{"compound": "TiW5Al2 intermetallic", "space_group": "P-4m2, No. 115", "method": "SevenNet-l3i5 (machine-learned potential)", "lowest zone-center optical phonon frequency (negative if imaginary) [cm-1]": 87.46}